Simulation summary

Formula; System; Method; Remark; Result
Sn_Ni substitutional defect in amorphous Ni50Ta50; mean of the per-site values; RPBE on r²SCAN geometries; "not checked against measurements; a learned potential made the glass; only 2 sites gave a value; sites were chosen for an easy hop of the host's atom"; E_b(solute–V_Ni), neighbouring pair, positive for attraction 0.34 eV
Zn_Ni substitutional defect in amorphous Ni50Zr50; mean of the per-site values; RPBE on r²SCAN geometries; "not checked against measurements; a learned potential made the glass; only 1 site gave a value; sites were chosen for an easy hop of the host's atom"; "E_b(solute–V_Ni), neighbouring pair, positive for attraction -0.03 eV; E_m (hop into adjacent Ni vacancy) 0.49 eV"